{"formula": "RhPdGe₂", "sg": "Pmc2₁, No. 26", "xc": "r²SCAN", "plasma energy (a) [eV]": 4.9, "plasma energy (b) [eV]": 2.4, "plasma energy (c) [eV]": 3.2}
{"formula": "BaMgAgGe2", "sg": "I-4m2", "xc": "r²SCAN", "plasma energy (a) [eV]": 4.2, "plasma energy (c) [eV]": 3.7}
{"formula": "Ba₄RhAuZn₂", "sg": "P6̄m2, No. 187", "xc": "PBEsol with spin–orbit coupling", "plasma energy (a) [eV]": 1.8, "plasma energy (c) [eV]": 1.7}
{"formula": "SrPtSb", "sg": "P6̄m2, No. 187", "xc": "r²SCAN", "plasma energy (a) [eV]": 5.5, "plasma energy (c) [eV]": 2.9}
{"formula": "Y₆MgAl₅", "sg": "Cmmm, No. 65", "xc": "r²SCAN", "plasma energy (a) [eV]": 2.7, "plasma energy (b) [eV]": 3.0, "plasma energy (c) [eV]": 3.2}
{"formula": "BaMg₂Au₂", "sg": "I4/mmm, No. 139", "xc": "PBEsol with spin–orbit coupling", "plasma energy [eV]": 4.4, "root mean square Fermi speed [×10⁶ m/s]": 0.61, "coupling weighted logarithmic mean phonon energy [meV]": 8.8, "coupling weighted root mean square phonon energy [meV]": 14, "lambda times mean square phonon energy [meV²]": 58, "phonon energy below which half of lambda lies [meV]": 8.2}
{"formula": "LiYCu₂P₂", "sg": "P3̄m1, No. 164", "xc": "r²SCAN", "plasma energy [eV]": 1.8, "root mean square Fermi speed [×10⁶ m/s]": 0.61, "coupling weighted logarithmic mean phonon energy [meV]": 16, "coupling weighted root mean square phonon energy [meV]": 23, "lambda times mean square phonon energy [meV²]": 59, "phonon energy below which half of lambda lies [meV]": 17}
{"formula": "BaIr2In9", "sg": "P6/mmm", "xc": "r²SCAN", "plasma energy [eV]": 2.8, "root mean square Fermi speed [×10⁶ m/s]": 0.69, "states of both spins at Fermi level [per eV per atom]": 0.16, "electron phonon coupling lambda": 0.23, "transport electron phonon coupling": 0.23, "phonon energy below which half of the transport coupling lies [meV]": 8.2}
{"formula": "NdPdGe₂", "sg": "Cmcm, No. 63", "xc": "r²SCAN", "plasma energy [eV]": 4.6, "root mean square Fermi speed [×10⁶ m/s]": 0.71, "states of both spins at Fermi level [per eV per atom]": 0.32, "electron phonon coupling lambda": 0.54, "transport electron phonon coupling": 0.54, "phonon energy below which half of the transport coupling lies [meV]": 11}
{"formula": "BaGa₄", "sg": "I4/mmm, No. 139", "xc": "r²SCAN", "plasma energy [eV]": 4.8, "root mean square Fermi speed [×10⁶ m/s]": 0.86, "states of both spins at Fermi level [per eV per atom]": 0.27, "electron phonon coupling lambda": 0.42, "transport electron phonon coupling": 0.43, "phonon energy below which half of the transport coupling lies [meV]": 12}
{"formula": "Pd5SnP", "sg": "P4/mmm", "xc": "PBEsol with spin–orbit coupling", "plasma energy [eV]": 4.4, "root mean square Fermi speed [×10⁶ m/s]": 0.53, "coupling weighted logarithmic mean phonon energy [meV]": 13, "coupling weighted root mean square phonon energy [meV]": 18, "lambda times mean square phonon energy [meV²]": 110, "phonon energy below which half of lambda lies [meV]": 13}
{"formula": "BaZn₂Sn₂", "sg": "P4/nmm, No. 129", "xc": "PBEsol with spin–orbit coupling", "plasma energy (a) [eV]": 5.3, "plasma energy (c) [eV]": 2.0}
{"formula": "Sc₄GeSe₃", "sg": "I4/mmm, No. 139", "xc": "r²SCAN", "plasma energy (a) [eV]": 4.5, "plasma energy (c) [eV]": 3.6}
{"formula": "ScNiGa2", "sg": "Cmcm", "xc": "r²SCAN", "plasma energy [eV]": 4.1, "root mean square Fermi speed [×10⁶ m/s]": 0.51, "states of both spins at Fermi level [per eV per atom]": 0.38, "electron phonon coupling lambda": 0.28, "transport electron phonon coupling": 0.30, "phonon energy below which half of the transport coupling lies [meV]": 18}
{"formula": "Hf6PtAl2", "sg": "P-62m", "xc": "PBEsol with spin–orbit coupling", "plasma energy (a) [eV]": 1.9, "plasma energy (c) [eV]": 5.8}
{"formula": "SrMgIr₂Si", "sg": "P4/nmm, No. 129", "xc": "r²SCAN", "plasma energy [eV]": 3.5, "root mean square Fermi speed [×10⁶ m/s]": 0.63, "coupling weighted logarithmic mean phonon energy [meV]": 17, "coupling weighted root mean square phonon energy [meV]": 25, "lambda times mean square phonon energy [meV²]": 91, "phonon energy below which half of lambda lies [meV]": 15}